Relaxed structures from a DFT study of Cu at the coincidence interface of Ir(111) with two sheets of graphene

They can include metastable forms and reference structures, such as a clean host or a free molecule. Learned potentials proposed many of the starting structures, and made any amorphous part.

A periodic cell (CuIr107), relaxed in r2SCAN+rVV10:
108
Lattice="11.4992 0 0 0 11.4992 0 0 0 11.4992" pbc="T T T"
Ir 3.847 0 0.001
Cu 7.666 0 0
Ir 11.485 0 -0.001
Ir 1.917 1.916 0.001
Ir 5.753 1.912 0
Ir 9.579 1.912 0
Ir 3.837 3.829 0
Ir 7.665 3.818 0
Ir 11.495 3.829 0
Ir 1.916 5.749 0
Ir 5.75 5.75 0
Ir 9.581 5.749 0.001
Ir 3.837 7.67 0
Ir 7.666 7.681 0
Ir 11.494 7.67 0
Ir 1.916 9.582 0
Ir 5.752 9.586 0
Ir 9.578 9.587 0.001
Ir 1.916 0 1.916
Ir 5.752 0 1.914
Ir 9.58 -0.001 1.914
Ir 3.835 1.916 1.917
Ir 7.666 1.913 1.914
Ir 11.497 1.916 1.917
Ir 1.916 3.834 1.918
Ir 5.749 3.831 1.917
Ir 9.582 3.831 1.917
Ir 0.001 5.75 1.918
Ir 3.832 5.75 1.918
Ir 7.666 5.75 1.916
Ir 1.916 7.664 1.918
Ir 5.749 7.668 1.917
Ir 9.583 7.667 1.917
Ir 3.834 9.582 1.917
Ir 7.666 9.586 1.913
Ir 11.497 9.582 1.917
Ir 3.837 0 3.829
Ir 7.665 0 3.82
Ir 11.495 -0.001 3.829
Ir 1.916 1.918 3.835
Ir 5.749 1.917 3.832
Ir 9.582 1.916 3.831
Ir 3.833 3.832 3.833
Ir 7.666 3.829 3.83
Ir 11.497 3.831 3.833
Ir 1.916 5.749 3.834
Ir 5.748 5.749 3.834
Ir 9.584 5.749 3.835
Ir 3.834 7.667 3.832
Ir 7.666 7.67 3.829
Ir 11.498 7.668 3.833
Ir 1.916 9.581 3.835
Ir 5.749 9.583 3.832
Ir 9.582 9.582 3.831
Ir 1.916 0 5.75
Ir 5.75 0 5.75
Ir 3.831 1.917 5.75
Ir 7.666 1.916 5.75
Ir 1.916 3.833 5.75
Ir 5.748 3.835 5.75
Ir 9.584 3.835 5.75
Ir 0 5.749 5.749
Ir 7.666 5.749 5.75
Ir 1.917 7.666 5.75
Ir 5.748 7.664 5.75
Ir 9.584 7.664 5.75
Ir 0.001 9.581 5.75
Ir 3.831 9.581 5.749
Ir 7.665 9.583 5.75
Ir 9.582 0 5.75
Ir 0.001 1.918 5.75
Ir 3.832 5.75 5.75
Ir 3.837 0 7.67
Ir 7.666 0 7.68
Ir 11.495 0 7.67
Ir 1.916 1.917 7.665
Ir 5.749 1.916 7.668
Ir 9.582 1.916 7.668
Ir 3.833 3.831 7.667
Ir 7.666 3.829 7.671
Ir 11.497 3.832 7.667
Ir 1.917 5.75 7.666
Ir 5.748 5.75 7.665
Ir 9.584 5.75 7.665
Ir 3.834 7.668 7.667
Ir 7.666 7.67 7.67
Ir 11.498 7.666 7.667
Ir 1.916 9.581 7.665
Ir 5.749 9.583 7.668
Ir 9.582 9.582 7.668
Ir 1.916 -0.001 9.583
Ir 5.752 0 9.585
Ir 9.58 0 9.585
Ir 3.834 1.916 9.583
Ir 7.666 1.913 9.587
Ir 11.497 1.916 9.583
Ir 1.916 3.834 9.582
Ir 5.748 3.832 9.582
Ir 9.582 3.831 9.582
Ir 0.001 5.749 9.582
Ir 3.831 5.749 9.581
Ir 7.665 5.749 9.583
Ir 1.916 7.665 9.582
Ir 5.75 7.668 9.583
Ir 9.583 7.668 9.582
Ir 3.834 9.582 9.582
Ir 7.666 9.586 9.586
Ir 11.496 9.582 9.583

A periodic cell (CuIr108), relaxed in r2SCAN+rVV10:
109
Lattice="11.4992 0 0 0 11.4992 0 0 0 11.4992" pbc="T T T"
Ir 7.672 9.589 1.589
Ir 1.923 0.016 1.9
Ir 0.016 1.932 1.907
Ir 3.831 1.932 1.907
Ir 7.674 1.956 1.869
Ir 1.924 3.84 1.914
Ir 5.747 3.84 1.9
Ir 9.598 3.84 1.901
Ir 0.016 5.748 1.907
Ir 3.831 5.747 1.907
Ir 7.674 5.725 1.868
Ir 1.923 7.664 1.9
Ir 5.775 7.692 1.93
Ir 9.571 7.692 1.93
Ir 0.039 9.59 1.87
Ir 3.806 9.589 1.868
Ir 5.777 11.488 1.93
Ir 9.57 11.486 1.93
Ir 0.039 0.05 3.828
Ir 3.809 0.05 3.827
Ir 7.673 0.33 3.828
Ir 1.924 1.927 3.827
Ir 5.713 1.956 3.828
Ir 9.633 1.955 3.827
Ir 0.01 3.839 3.827
Ir 3.837 3.841 3.828
Ir 7.673 3.84 3.828
Ir 5.713 5.725 3.828
Ir 9.633 5.723 3.828
Ir 1.923 5.752 3.828
Ir 7.674 7.35 3.827
Ir 0.038 7.629 3.828
Ir 3.808 7.63 3.828
Ir 1.924 9.589 3.828
Ir 5.433 9.59 3.826
Cu 7.673 9.589 3.828
Ir 9.913 9.589 3.829
Ir 0.016 1.932 5.748
Ir 3.831 1.932 5.748
Ir 1.923 3.84 5.741
Ir 0.016 5.747 5.748
Ir 3.831 5.747 5.748
Ir 5.776 7.693 5.725
Ir 9.57 7.691 5.726
Ir 5.776 11.486 5.726
Ir 9.571 11.487 5.726
Ir 1.924 0.016 5.755
Ir 7.672 1.955 5.787
Ir 5.748 3.84 5.754
Ir 9.599 3.84 5.755
Ir 7.672 5.723 5.786
Ir 1.924 7.664 5.755
Ir 0.041 9.59 5.787
Ir 3.808 9.589 5.786
Ir 7.675 9.59 6.067
Ir 0.016 0.011 7.67
Ir 3.831 0.012 7.67
Ir 7.673 0.05 7.693
Ir 1.924 1.925 7.661
Ir 5.751 1.933 7.67
Ir 9.594 1.933 7.67
Ir 0.008 3.839 7.662
Ir 3.838 3.84 7.663
Ir 7.672 3.839 7.665
Ir 5.752 5.747 7.67
Ir 9.593 5.747 7.67
Ir 1.924 5.755 7.662
Ir 7.674 7.63 7.693
Ir 0.015 7.668 7.67
Ir 3.831 7.668 7.67
Ir 1.924 9.589 7.666
Ir 5.715 9.589 7.693
Ir 9.632 9.588 7.694
Ir 1.924 0.005 9.577
Ir 5.746 0.016 9.577
Ir 9.6 0.016 9.577
Ir 0.008 1.925 9.578
Ir 3.838 1.924 9.577
Ir 7.674 1.927 9.577
Ir 1.924 3.84 9.577
Ir 5.759 3.841 9.577
Ir 9.587 3.839 9.577
Ir 0.009 5.755 9.577
Ir 3.839 5.755 9.576
Ir 7.673 5.753 9.577
Ir 1.923 7.675 9.577
Ir 5.746 7.664 9.577
Ir 9.6 7.663 9.578
Ir 0.011 9.59 9.577
Ir 3.836 9.589 9.577
Ir 7.673 9.589 9.577
Ir 0.016 0.011 11.484
Ir 3.831 0.011 11.484
Ir 7.672 0.049 11.461
Ir 1.923 1.925 11.492
Ir 5.753 1.933 11.484
Ir 9.594 1.932 11.484
Ir 0.009 3.84 11.492
Ir 3.839 3.841 11.492
Ir 7.674 3.841 11.49
Ir 5.752 5.747 11.485
Ir 9.595 5.747 11.484
Ir 1.923 5.754 11.493
Ir 7.673 7.63 11.461
Ir 0.016 7.668 11.485
Ir 3.831 7.668 11.484
Ir 1.923 9.59 11.489
Ir 5.714 9.591 11.46
Ir 9.631 9.59 11.461

A periodic cell (C64CuIr77), relaxed in r2SCAN+rVV10 with the first 45 atoms held:
142
Lattice="9.4881 2.3477 0 -6.7772 7.0431 0 0 0 21.2201" pbc="T T T"
C 3.05 2.923 15.639
C 5.421 3.511 15.639
C 4.066 3.901 15.63
C 3.727 5.27 15.639
C 1.017 0.967 15.684
C 3.389 1.554 15.655
C 5.76 2.142 15.655
C 0.678 2.336 15.676
C -0.678 2.728 15.681
C 8.132 2.728 15.684
C 1.695 3.314 15.655
C -1.017 4.097 15.677
C 7.792 4.097 15.676
C -2.373 4.488 15.678
C 6.437 4.489 15.655
C 1.356 4.683 15.658
C 0 5.075 15.678
C 2.372 5.661 15.655
C -2.712 5.858 15.677
C 6.098 5.858 15.658
C -4.067 6.249 15.681
C 4.743 6.248 15.655
C -0.339 6.445 15.677
C -1.695 6.837 15.678
C 2.033 7.031 15.676
C 0.677 7.423 15.681
C -4.405 7.619 15.676
C 4.404 7.618 15.676
C 3.049 8.009 15.684
C -2.033 8.207 15.658
C 0.338 8.793 15.676
C 2.71 9.379 15.696
Ir -1.356 2.334 19.129
Ir 1.353 2.339 19.13
Ir 4.063 2.337 19.133
Ir 6.775 2.333 19.13
Ir -2.71 4.682 19.129
Ir 0 4.686 19.129
Ir 2.712 4.686 19.133
Ir 5.422 4.681 19.133
Ir -4.069 7.033 19.129
Ir -1.358 7.031 19.129
Ir 1.357 7.033 19.129
Ir 4.069 7.032 19.13
Ir 2.71 9.379 19.128
Ir 0 1.552 0.085
Ir 2.708 1.552 0.079
Ir 5.421 1.554 0.08
Ir -1.356 3.902 0.077
Ir 1.354 3.902 0.08
Ir 4.065 3.902 0.08
Ir 6.779 3.902 0.079
Ir -5.426 6.251 0.085
Ir -2.713 6.25 0.077
Ir 0 6.251 0.077
Ir 2.709 6.253 0.079
Ir 5.421 6.251 0.08
Ir 1.356 8.6 0.085
Ir 1.362 0.767 2.29
Ir -2.711 3.121 2.279
Ir 0.001 3.12 2.279
Ir 2.711 3.119 2.279
Ir 5.422 3.119 2.279
Ir 8.133 3.127 2.29
Ir -4.067 5.466 2.278
Ir -1.356 5.467 2.282
Ir 1.354 5.466 2.279
Ir 4.066 5.467 2.279
Ir -2.71 7.814 2.279
Ir -0.001 7.816 2.279
Ir 2.703 7.811 2.29
Ir -1.357 2.333 4.505
Ir 1.355 2.337 4.508
Ir 4.066 2.334 4.506
Ir 6.776 2.333 4.508
Ir -2.71 4.684 4.506
Ir -0.002 4.682 4.507
Ir 2.71 4.683 4.505
Ir 5.423 4.683 4.505
Ir -4.068 7.032 4.505
Ir -1.354 7.029 4.506
Ir 1.358 7.031 4.505
Ir 4.069 7.03 4.507
Ir 2.71 9.378 4.517
Ir 5.421 1.536 6.714
Ir 0 1.554 6.706
Ir 2.711 1.55 6.699
Ir -1.358 3.915 6.715
Ir 1.343 3.908 6.713
Ir 4.067 3.9 6.703
Ir 6.779 3.9 6.7
Ir -5.419 6.247 6.706
Ir -2.695 6.242 6.715
Ir -0.011 6.236 6.714
Ir 2.711 6.249 6.698
Ir 5.437 6.255 6.713
Ir 1.355 8.593 6.706
Ir 1.362 0.782 8.873
Ir -2.723 3.11 8.866
Ir 0.01 3.107 8.87
Ir 2.71 3.1 8.88
Ir 5.437 3.126 8.88
Ir 8.12 3.119 8.873
Ir -4.082 5.462 8.871
Ir 1.37 5.46 8.866
Ir 4.052 5.477 8.88
Ir -2.712 7.828 8.866
Ir 0.005 7.827 8.87
Ir 2.718 7.8 8.873
Cu -1.356 5.466 8.966
C 2.398 0.604 12.34
C 4.771 1.19 12.314
C -1.667 1.775 12.343
C 7.145 1.776 12.341
C 2.059 1.972 12.334
C 0.704 2.363 12.342
C 4.432 2.559 12.31
C 3.076 2.95 12.31
C -2.006 3.145 12.321
C 6.806 3.145 12.335
C -3.362 3.537 12.313
C 5.449 3.537 12.311
C 0.366 3.733 12.32
C -0.99 4.124 12.319
C 2.738 4.32 12.31
C 1.383 4.711 12.314
C -3.7 4.908 12.317
C 5.111 4.907 12.31
C -5.056 5.299 12.338
C 3.755 5.299 12.309
C -1.328 5.494 12.312
C -2.684 5.886 12.316
C 1.045 6.081 12.319
C -0.311 6.472 12.317
C 3.417 6.669 12.332
C 2.061 7.06 12.34
C -3.023 7.255 12.318
C -0.65 7.842 12.319
C 0.027 0.016 12.368
C -0.312 1.385 12.359
C -5.395 6.669 12.356
C 1.723 8.429 12.357

A periodic cell (C64CuIr77), relaxed in r2SCAN+rVV10 with the first 45 atoms held:
142
Lattice="9.4881 2.3477 0 -6.7772 7.0431 0 0 0 21.2201" pbc="T T T"
C 3.05 2.923 15.639
C 5.421 3.511 15.639
C 4.066 3.901 15.63
C 3.727 5.27 15.639
C 1.017 0.967 15.684
C 3.389 1.554 15.655
C 5.76 2.142 15.655
C 0.678 2.336 15.676
C -0.678 2.728 15.681
C 8.132 2.728 15.684
C 1.695 3.314 15.655
C -1.017 4.097 15.677
C 7.792 4.097 15.676
C -2.373 4.488 15.678
C 6.437 4.489 15.655
C 1.356 4.683 15.658
C 0 5.075 15.678
C 2.372 5.661 15.655
C -2.712 5.858 15.677
C 6.098 5.858 15.658
C -4.067 6.249 15.681
C 4.743 6.248 15.655
C -0.339 6.445 15.677
C -1.695 6.837 15.678
C 2.033 7.031 15.676
C 0.677 7.423 15.681
C -4.405 7.619 15.676
C 4.404 7.618 15.676
C 3.049 8.009 15.684
C -2.033 8.207 15.658
C 0.338 8.793 15.676
C 2.71 9.379 15.696
Ir -1.356 2.334 19.129
Ir 1.353 2.339 19.13
Ir 4.063 2.337 19.133
Ir 6.775 2.333 19.13
Ir -2.71 4.682 19.129
Ir 0 4.686 19.129
Ir 2.712 4.686 19.133
Ir 5.422 4.681 19.133
Ir -4.069 7.033 19.129
Ir -1.358 7.031 19.129
Ir 1.357 7.033 19.129
Ir 4.069 7.032 19.13
Ir 2.71 9.379 19.128
Ir 0 1.555 0.081
Ir 2.71 1.556 0.085
Ir 5.418 1.555 0.085
Ir -1.356 3.902 0.079
Ir 1.356 3.903 0.079
Ir 4.066 3.901 0.086
Ir 6.777 3.9 0.079
Ir 5.421 6.25 0.08
Ir -5.423 6.251 0.079
Ir -2.714 6.251 0.078
Ir -0.001 6.251 0.08
Ir 2.71 6.251 0.079
Ir 1.355 8.599 0.079
Ir 1.355 0.773 2.28
Ir -2.711 3.12 2.28
Ir 0 3.12 2.28
Ir 2.711 3.127 2.29
Ir 5.429 3.116 2.29
Ir 8.134 3.12 2.28
Ir -4.067 5.467 2.28
Ir -1.355 5.468 2.279
Ir 1.355 5.469 2.279
Ir 4.067 5.468 2.279
Ir -2.718 7.811 2.29
Ir 0 7.814 2.279
Ir 2.71 7.815 2.284
Ir -1.356 2.335 4.507
Ir 1.354 2.334 4.509
Ir 4.066 2.336 4.516
Ir 6.775 2.338 4.505
Ir -2.712 4.684 4.507
Ir 0.001 4.684 4.507
Ir 2.71 4.681 4.505
Ir 5.421 4.686 4.508
Ir -4.063 7.032 4.506
Ir -1.353 7.031 4.508
Ir 1.356 7.033 4.508
Ir 4.065 7.03 4.508
Ir 2.712 9.378 4.508
Ir 0.001 1.537 6.715
Ir 2.712 1.551 6.707
Ir 5.424 1.554 6.707
Ir -1.354 3.901 6.706
Ir 1.359 3.9 6.702
Ir 4.066 3.902 6.707
Ir 6.776 3.9 6.7
Ir -5.432 6.237 6.714
Ir -2.711 6.25 6.701
Ir 0.015 6.258 6.715
Ir 2.709 6.263 6.715
Ir 5.408 6.256 6.715
Ir 1.37 8.591 6.715
Ir 1.363 0.78 8.867
Ir -2.712 3.105 8.88
Ir 0.017 3.124 8.879
Ir 2.699 3.115 8.878
Ir 5.429 3.136 8.878
Ir 8.132 3.138 8.864
Ir -4.051 5.459 8.867
Ir -1.367 5.479 8.882
Ir 1.342 5.458 8.868
Ir 4.071 5.456 8.873
Ir -2.701 7.799 8.878
Ir -0.016 7.816 8.872
Cu 2.708 7.815 8.958
C 2.383 0.592 12.339
C 4.756 1.178 12.321
C -1.683 1.764 12.346
C 7.129 1.765 12.34
C 2.044 1.961 12.336
C 0.689 2.351 12.345
C 4.417 2.547 12.315
C 3.061 2.939 12.314
C -2.021 3.134 12.329
C 6.79 3.134 12.337
C -3.377 3.526 12.317
C 5.434 3.525 12.314
C 0.35 3.721 12.329
C -1.005 4.112 12.328
C 2.722 4.309 12.311
C 1.367 4.699 12.318
C -3.715 4.896 12.319
C 5.096 4.896 12.31
C -5.071 5.288 12.329
C 3.74 5.287 12.305
C -1.344 5.482 12.317
C -2.7 5.874 12.324
C 1.029 6.07 12.32
C -0.326 6.461 12.324
C -5.41 6.657 12.346
C 3.401 6.658 12.322
C 2.046 7.048 12.333
C -3.038 7.244 12.325
C -0.665 7.83 12.325
C 1.707 8.417 12.349
C 0.012 0.004 12.358
C -0.327 1.373 12.357

A periodic cell (C64CuIr77), relaxed in r2SCAN+rVV10 with the first 45 atoms held:
142
Lattice="9.4881 2.3477 0 -6.7772 7.0431 0 0 0 21.2201" pbc="T T T"
C 3.05 2.923 15.639
C 5.421 3.511 15.639
C 4.066 3.901 15.63
C 3.727 5.27 15.639
C 1.017 0.967 15.684
C 3.389 1.554 15.655
C 5.76 2.142 15.655
C 0.678 2.336 15.676
C -0.678 2.728 15.681
C 8.132 2.728 15.684
C 1.695 3.314 15.655
C -1.017 4.097 15.677
C 7.792 4.097 15.676
C -2.373 4.488 15.678
C 6.437 4.489 15.655
C 1.356 4.683 15.658
C 0 5.075 15.678
C 2.372 5.661 15.655
C -2.712 5.858 15.677
C 6.098 5.858 15.658
C -4.067 6.249 15.681
C 4.743 6.248 15.655
C -0.339 6.445 15.677
C -1.695 6.837 15.678
C 2.033 7.031 15.676
C 0.677 7.423 15.681
C -4.405 7.619 15.676
C 4.404 7.618 15.676
C 3.049 8.009 15.684
C -2.033 8.207 15.658
C 0.338 8.793 15.676
C 2.71 9.379 15.696
Ir -1.356 2.334 19.129
Ir 1.353 2.339 19.13
Ir 4.063 2.337 19.133
Ir 6.775 2.333 19.13
Ir -2.71 4.682 19.129
Ir 0 4.686 19.129
Ir 2.712 4.686 19.133
Ir 5.422 4.681 19.133
Ir -4.069 7.033 19.129
Ir -1.358 7.031 19.129
Ir 1.357 7.033 19.129
Ir 4.069 7.032 19.13
Ir 2.71 9.379 19.128
Ir -0.001 1.554 0.079
Ir 2.708 1.553 0.081
Ir 5.42 1.554 0.08
Ir -1.357 3.902 0.077
Ir 1.354 3.903 0.078
Ir 4.063 3.904 0.08
Ir 6.776 3.902 0.081
Ir -5.423 6.248 0.086
Ir -2.714 6.248 0.078
Ir -0.001 6.251 0.08
Ir 2.711 6.253 0.085
Ir 5.418 6.251 0.085
Ir 1.356 8.598 0.08
Ir 1.355 0.772 2.28
Ir -2.713 3.118 2.278
Ir -0.002 3.119 2.284
Ir 2.708 3.118 2.279
Ir 5.421 3.119 2.279
Ir 8.131 3.12 2.28
Ir -4.061 5.463 2.29
Ir -1.356 5.467 2.279
Ir 1.353 5.468 2.279
Ir 4.058 5.463 2.29
Ir -2.712 7.815 2.28
Ir -0.001 7.814 2.28
Ir 2.71 7.822 2.291
Ir -1.357 2.337 4.507
Ir 1.352 2.334 4.508
Ir 4.064 2.335 4.506
Ir 6.776 2.335 4.507
Ir -2.715 4.684 4.505
Ir 0 4.682 4.507
Ir 2.712 4.683 4.505
Ir 5.423 4.682 4.507
Ir -4.069 7.032 4.509
Ir -1.358 7.029 4.508
Ir 1.352 7.028 4.509
Ir 4.064 7.03 4.517
Ir 2.708 9.376 4.506
Ir -0.004 1.567 6.714
Ir 2.696 1.56 6.714
Ir 5.419 1.552 6.705
Ir -1.343 3.895 6.715
Ir 1.343 3.889 6.715
Ir 4.064 3.902 6.699
Ir 6.789 3.909 6.713
Ir -5.424 6.248 6.707
Ir -2.714 6.245 6.701
Ir -0.002 6.23 6.716
Ir 2.708 6.244 6.708
Ir 5.422 6.246 6.707
Ir 1.355 8.595 6.701
Ir 1.361 0.756 8.868
Ir -2.727 3.118 8.872
Ir 2.728 3.11 8.867
Ir 5.408 3.132 8.88
Ir 8.119 3.111 8.863
Ir -4.065 5.477 8.876
Ir -1.359 5.48 8.869
Ir 1.358 5.477 8.872
Ir 4.072 5.451 8.878
Ir -2.717 7.796 8.88
Ir 0.01 7.822 8.879
Ir 2.691 7.812 8.874
Cu 0.001 3.118 8.959
C 2.434 0.615 12.345
C 4.808 1.201 12.323
C -1.631 1.787 12.338
C 7.181 1.788 12.347
C 2.096 1.984 12.335
C 0.74 2.374 12.34
C 4.469 2.57 12.316
C 3.113 2.962 12.314
C -1.969 3.157 12.318
C 6.842 3.156 12.336
C -3.325 3.549 12.314
C 5.486 3.548 12.315
C 0.402 3.744 12.322
C -0.953 4.135 12.316
C 2.775 4.331 12.312
C 1.419 4.722 12.314
C -3.664 4.919 12.323
C 5.147 4.918 12.312
C -5.02 5.311 12.343
C 3.791 5.31 12.312
C -1.292 5.505 12.31
C -2.648 5.897 12.323
C 1.081 6.093 12.323
C -0.275 6.484 12.324
C 3.453 6.68 12.335
C 2.098 7.071 12.343
C -2.987 7.266 12.327
C -0.613 7.853 12.328
C 0.064 0.027 12.368
C -0.275 1.396 12.355
C -5.359 6.68 12.36
C 1.759 8.44 12.36

A periodic cell (C64CuIr77), relaxed in r2SCAN+rVV10 with the first 45 atoms held:
142
Lattice="9.4881 2.3477 0 -6.7772 7.0431 0 0 0 21.2201" pbc="T T T"
C 3.05 2.923 15.639
C 5.421 3.511 15.639
C 4.066 3.901 15.63
C 3.727 5.27 15.639
C 1.017 0.967 15.684
C 3.389 1.554 15.655
C 5.76 2.142 15.655
C 0.678 2.336 15.676
C -0.678 2.728 15.681
C 8.132 2.728 15.684
C 1.695 3.314 15.655
C -1.017 4.097 15.677
C 7.792 4.097 15.676
C -2.373 4.488 15.678
C 6.437 4.489 15.655
C 1.356 4.683 15.658
C 0 5.075 15.678
C 2.372 5.661 15.655
C -2.712 5.858 15.677
C 6.098 5.858 15.658
C -4.067 6.249 15.681
C 4.743 6.248 15.655
C -0.339 6.445 15.677
C -1.695 6.837 15.678
C 2.033 7.031 15.676
C 0.677 7.423 15.681
C -4.405 7.619 15.676
C 4.404 7.618 15.676
C 3.049 8.009 15.684
C -2.033 8.207 15.658
C 0.338 8.793 15.676
C 2.71 9.379 15.696
Ir -1.356 2.334 19.129
Ir 1.353 2.339 19.13
Ir 4.063 2.337 19.133
Ir 6.775 2.333 19.13
Ir -2.71 4.682 19.129
Ir 0 4.686 19.129
Ir 2.712 4.686 19.133
Ir 5.422 4.681 19.133
Ir -4.069 7.033 19.129
Ir -1.358 7.031 19.129
Ir 1.357 7.033 19.129
Ir 4.069 7.032 19.13
Ir 2.71 9.379 19.128
Ir -0.004 1.554 0.086
Ir 2.708 1.555 0.079
Ir 5.421 1.554 0.078
Ir -1.355 3.9 0.084
Ir 1.353 3.901 0.079
Ir 4.066 3.903 0.081
Ir 6.778 3.904 0.085
Ir -2.712 6.25 0.077
Ir -0.001 6.25 0.08
Ir -5.424 6.251 0.081
Ir 2.71 6.251 0.08
Ir 5.423 6.251 0.079
Ir 1.353 8.599 0.08
Ir 1.354 0.771 2.28
Ir -2.711 3.127 2.29
Ir 0.006 3.115 2.29
Ir 2.711 3.119 2.279
Ir 5.42 3.121 2.279
Ir 8.125 3.116 2.291
Ir -4.067 5.468 2.279
Ir -1.355 5.467 2.278
Ir 1.354 5.467 2.28
Ir 4.066 5.467 2.279
Ir -2.712 7.815 2.283
Ir -0.002 7.814 2.28
Ir 2.71 7.815 2.28
Ir -1.357 2.335 4.517
Ir 1.353 2.337 4.505
Ir 4.067 2.334 4.506
Ir 6.779 2.336 4.505
Ir -2.713 4.681 4.505
Ir -0.002 4.685 4.509
Ir 2.71 4.682 4.506
Ir 5.42 4.681 4.508
Ir -4.066 7.032 4.507
Ir -1.358 7.03 4.508
Ir 1.354 7.031 4.507
Ir 4.067 7.031 4.507
Ir 2.713 9.378 4.508
Ir 2.726 1.548 6.714
Ir 5.41 1.542 6.714
Ir 0.002 1.553 6.707
Ir -1.357 3.902 6.708
Ir 1.355 3.899 6.7
Ir 4.066 3.883 6.714
Ir 6.776 3.899 6.707
Ir 2.71 6.247 6.704
Ir 5.423 6.246 6.701
Ir -5.408 6.256 6.713
Ir -2.714 6.263 6.716
Ir -0.015 6.256 6.715
Ir 1.354 8.598 6.699
Ir 1.343 0.767 8.868
Ir -2.725 3.118 8.877
Ir 0.008 3.132 8.876
Ir 2.71 3.133 8.867
Ir 5.429 3.133 8.872
Ir 8.144 3.107 8.873
Ir -4.082 5.454 8.866
Ir -1.349 5.455 8.873
Ir 1.351 5.452 8.88
Ir 4.077 5.471 8.88
Ir 0.012 7.812 8.867
Ir 2.694 7.826 8.876
Cu -2.712 7.813 8.961
C 2.417 0.6 12.339
C 4.79 1.186 12.314
C -1.648 1.772 12.349
C 7.163 1.772 12.345
C 2.078 1.968 12.332
C 0.722 2.359 12.346
C 4.451 2.555 12.304
C 3.095 2.947 12.306
C -1.987 3.141 12.329
C 6.824 3.141 12.338
C -3.343 3.533 12.319
C 5.468 3.533 12.309
C 0.384 3.729 12.328
C -0.971 4.12 12.326
C 2.757 4.317 12.311
C 1.401 4.707 12.319
C -3.682 4.904 12.323
C 5.13 4.903 12.312
C -5.037 5.295 12.343
C 3.773 5.295 12.311
C -1.309 5.49 12.312
C -2.666 5.882 12.319
C 1.063 6.077 12.326
C -0.292 6.468 12.322
C 3.435 6.665 12.337
C 2.08 7.056 12.345
C -3.004 7.251 12.321
C -0.631 7.837 12.321
C 0.046 0.012 12.372
C -0.293 1.381 12.364
C -5.376 6.665 12.358
C 1.741 8.425 12.362

A periodic cell (C64CuIr77), relaxed in r2SCAN+rVV10 with the first 45 atoms held:
142
Lattice="9.4881 2.3477 0 -6.7772 7.0431 0 0 0 21.2201" pbc="T T T"
C 3.05 2.923 15.639
C 5.421 3.511 15.639
C 4.066 3.901 15.63
C 3.727 5.27 15.639
C 1.017 0.967 15.684
C 3.389 1.554 15.655
C 5.76 2.142 15.655
C 0.678 2.336 15.676
C -0.678 2.728 15.681
C 8.132 2.728 15.684
C 1.695 3.314 15.655
C -1.017 4.097 15.677
C 7.792 4.097 15.676
C -2.373 4.488 15.678
C 6.437 4.489 15.655
C 1.356 4.683 15.658
C 0 5.075 15.678
C 2.372 5.661 15.655
C -2.712 5.858 15.677
C 6.098 5.858 15.658
C -4.067 6.249 15.681
C 4.743 6.248 15.655
C -0.339 6.445 15.677
C -1.695 6.837 15.678
C 2.033 7.031 15.676
C 0.677 7.423 15.681
C -4.405 7.619 15.676
C 4.404 7.618 15.676
C 3.049 8.009 15.684
C -2.033 8.207 15.658
C 0.338 8.793 15.676
C 2.71 9.379 15.696
Ir -1.356 2.334 19.129
Ir 1.353 2.339 19.13
Ir 4.063 2.337 19.133
Ir 6.775 2.333 19.13
Ir -2.71 4.682 19.129
Ir 0 4.686 19.129
Ir 2.712 4.686 19.133
Ir 5.422 4.681 19.133
Ir -4.069 7.033 19.129
Ir -1.358 7.031 19.129
Ir 1.357 7.033 19.129
Ir 4.069 7.032 19.13
Ir 2.71 9.379 19.128
Ir -0.002 1.555 0.081
Ir 2.709 1.554 0.078
Ir 5.42 1.553 0.08
Ir -1.359 3.902 0.084
Ir 1.353 3.903 0.078
Ir 4.065 3.903 0.079
Ir 6.775 3.903 0.079
Ir -2.712 6.248 0.084
Ir -0.002 6.249 0.078
Ir -5.422 6.251 0.079
Ir 2.71 6.252 0.081
Ir 5.422 6.252 0.085
Ir 1.354 8.598 0.08
Ir 1.354 0.773 2.28
Ir -2.719 3.116 2.289
Ir -0.001 3.119 2.279
Ir 2.71 3.119 2.283
Ir 5.42 3.119 2.279
Ir 8.132 3.12 2.28
Ir -4.067 5.475 2.29
Ir -1.35 5.463 2.289
Ir 1.356 5.467 2.279
Ir 4.065 5.469 2.279
Ir -2.711 7.815 2.279
Ir -0.001 7.815 2.28
Ir 2.71 7.815 2.28
Ir -1.354 2.335 4.508
Ir 1.355 2.337 4.507
Ir 4.064 2.335 4.507
Ir 6.775 2.335 4.507
Ir -2.712 4.683 4.517
Ir -0.003 4.685 4.505
Ir 2.711 4.682 4.506
Ir 5.424 4.684 4.504
Ir -4.068 7.028 4.505
Ir -1.357 7.033 4.508
Ir 1.354 7.03 4.507
Ir 4.064 7.029 4.508
Ir 2.711 9.379 4.507
Ir 0.014 1.562 6.713
Ir 2.708 1.568 6.714
Ir 5.406 1.562 6.714
Ir -1.353 3.9 6.707
Ir 1.37 3.896 6.714
Ir 4.054 3.889 6.714
Ir 6.775 3.903 6.699
Ir -5.42 6.246 6.7
Ir -2.713 6.249 6.708
Ir -0.002 6.246 6.701
Ir 2.71 6.23 6.714
Ir 5.42 6.245 6.707
Ir 1.354 8.596 6.704
Ir 1.343 0.759 8.863
Ir -2.7 3.107 8.877
Ir -0.011 3.117 8.869
Ir 5.437 3.116 8.867
Ir 8.121 3.132 8.876
Ir -4.084 5.461 8.876
Ir -1.351 5.481 8.878
Ir 1.352 5.482 8.867
Ir 4.07 5.476 8.872
Ir -2.706 7.801 8.871
Ir -0.005 7.802 8.879
Ir 2.72 7.82 8.876
Cu 2.711 3.117 8.961
C 2.417 0.626 12.342
C 4.79 1.212 12.319
C -1.649 1.798 12.35
C 7.163 1.798 12.349
C 2.078 1.995 12.333
C 0.722 2.385 12.341
C 4.451 2.581 12.31
C 3.095 2.973 12.311
C -1.987 3.167 12.33
C 6.824 3.167 12.342
C -3.343 3.559 12.321
C 5.468 3.559 12.314
C 0.384 3.755 12.322
C -0.972 4.146 12.326
C 2.757 4.342 12.306
C 1.401 4.733 12.311
C -3.682 4.93 12.326
C 5.129 4.929 12.312
C -5.038 5.322 12.343
C 3.773 5.321 12.306
C -1.31 5.516 12.316
C -2.666 5.908 12.326
C 1.063 6.104 12.322
C -0.293 6.494 12.325
C 3.435 6.691 12.332
C 2.08 7.082 12.342
C -3.005 7.277 12.325
C -0.631 7.863 12.328
C 0.046 0.038 12.372
C -0.294 1.407 12.363
C -5.377 6.691 12.359
C 1.741 8.451 12.363
